{"formula": "Cs6InAs3", "sg": "P2_1/m", "xc": "DFT-PBE", "average nearest-neighbor distance around Cs (CN = 11) [angstrom]": 4.012}